First-principles data

According to r²SCAN shifted to the HSE06 gap, the barium copper titanium sulfide BaCu2TiS4 (space group #23) has a calculated onset above band gap of 0.02 eV, an onset of direct absorption at 10 per μm of 2.49 eV, a direct absorption at 589 nm of 4.4 per μm and an efficiency of an ideal solar cell 0.5 μm thick by direct absorption of 27.3 %. According to r²SCAN shifted to the HSE06 gap, the strontium tin nitride Sr7SnN6 (space group #60) has a calculated onset above band gap of 0.30 eV, an onset of direct absorption at 10 per μm of 3.19 eV, a direct absorption at 589 nm of 0.55 per μm and an efficiency of an ideal solar cell 0.5 μm thick by direct absorption of 17.1 %.